Mn (space group P63/mmc) / r2SCAN / electronic DOS in a window of about ±0.2 eV centered on the Fermi energy 1.148 states/eV per atom / mean magnitude of the group velocity on the Fermi surface 3.053 10⁵ m/s
C4H12Br4CuN2 (space group C2/c), at 9 GPa / HSE06+D3 / largest on-site spin moment 0.523 μB
Bi3Se4 (space group R-3m) / LDA / electronic DOS in a window of about ±0.2 eV centered on the Fermi energy 0.385 states/eV per atom
Ir2PtNi (space group Cmcm) / MACE-MPA-0 (machine-learned potential) / min. optical phonon freq. at Γ (imag. as negative) 89.63 cm^-1
In3Ga2P2Sb3 (space group C2) / GW (G0W0 from HSE06) / calculated energy gap 1.0 eV
C₂₄H₁₅F₆O₈AsS₈ (space group P1̄) / rVV10 / formation energy from the elements -0.5 eV atom⁻¹
BaLi₂SiO₄ (space group I4̄2m), ε_biax = -2% in the (100) plane / PBEsol / CBM effective mass 0.54 m_e
Al₃In₂AsSb₄ (space group R3m) / PET-OMat-S (machine-learned potential) / min. optical phonon freq. at Γ (imag. as negative) 27.35 cm^-1
Na2InBiI6 (space group R3), -1% biaxial strain in the (0001) plane / HSE06 / lattice strain Δd/d0 of the (0001) planes 1.116 %
ZnPb₃SSe₃ (space group Cm), fixed Pb₃CdSSe₃ cell / PBEsol / calculated minimum direct band gap 0.758 eV
Sn4Cd2S3Te3 (space group Pm) / PBEsol / volume 26 Å³ per atom
VNi2Al (space group P4/mmm) / HISS / calculated energy gap 0.0 eV [expt.: VNi2Al (Heusler, Fm-3m): band gap = 0 eV (a metal, no gap)]
PdMoNb₆ (space group I4/mmm), ε_biax = -1% in the (110) plane / SOGGA / calculated energy gap 0.0 eV
Hg₃Pt₂Y₃ (space group P6̄2m) / SevenNet-0 (machine-learned potential) / volume 24 Å³ per atom
BiSc₃N (space group Pm3̄m) / HSE06 / calculated energy gap 0.0 eV
Zn₅Pd₄Rh (space group P4/mmm), uniaxial strain ∥ [001]: +1% / r2SCAN / a-axis lattice constant 3.042 angstrom / unit-cell parameter c 14.99 angstrom / ρ_calc 10.24 g/cc / average distance from each atom to its closest neighbor 2.608 angstrom / minimum first-shell distance around Rh 2.584 angstrom / largest Rh–ligand distance in the first coordination shell 2.584 angstrom
PtCeSi (space group P6₃/mmc) / HSE06 / calculated minimum direct band gap 0.361 eV
In₃Sc₄Ge (space group Pmm2) / r2SCAN / electronic DOS in a window of about ±0.2 eV centered on the Fermi energy 0.796 states/eV per atom
YNaO₂ (space group I4₁/amd) / PBEsol / ρ_calc 4.467 g/cc / average distance from each atom to its closest neighbor 2.275 angstrom / a-axis lattice constant 4.577 angstrom / unit-cell parameter c 10.21 angstrom / mean Y-site bond distance (CN = 6) 2.293 angstrom
BiSrK (space group P4/nmm) / LAK / CBM effective mass 0.16 m_e
C₂Cl₄N₃P (space group Cmcm), -3% axial strain along [001] at fixed cross-section / r²SCAN+rVV10 (remark: doubtful) / CBM effective mass 3.22 m_e
Co4N (space group Pm-3m), +2% uniaxial strain along [001] / PBEsol+DMFT / largest paramagnetic-state d-shell local moment at long times 1.711 μB / maximum equal-time d-shell moment 1.911 μB
SnTiCa₂O₆ (space group Fm3̄m), fixed Pb₂TiSnO₆ cell / PBEsol (remark: doubtful) / hole conductivity effective mass (directional harmonic mean) 1.065 m_e
MoCs₃O₃Br₃ (space group R3) / HSE06 / ρ_calc 4.110 g/cc / average distance from each atom to its closest neighbor 2.545 angstrom / a-axis lattice constant 7.700 angstrom / unit-cell parameter c 18.47 angstrom / average distance from the Br site to its first coordination shell 2.827 angstrom
PdPt3In4 (space group Im-3m), +1.5% uniaxial strain along [110], other dimensions held / SCAN+rVV10 / calculated energy gap 0.0 eV
Al₂CuO₄ spinel, uniaxial strain ∥ [001]: +0.5% / MVS / magnetic moment 0.1 μB/atom
Co2AgCu (space group Cm) / SevenNet-l3i5 (machine-learned potential) / formation energy from the elements 0.1 eV atom⁻¹
Ru₆MoCr (space group P6̄m2), +3% axial strain along [112̄0] at fixed cross-section / r²SCAN+SOC / electronic DOS in a window of about ±0.2 eV centered on the Fermi energy 1.083 states/eV per atom
AlAgHBr₃ (space group P1) / HSE06 / CBM effective mass 1.32 m_e
NiNb₇ (space group R3̄m) / GFN1-xTB (tight binding) / volume 19 Å³ per atom
Ruddlesden-Popper ZrBa₂O₄, uniaxial strain ∥ [001]: +3% / LDA / calculated minimum direct band gap 3.352 eV
V2PdAu (space group P4/mmm) / PBEsol / min. optical phonon freq. at Γ (imag. as negative) 59.98 cm^-1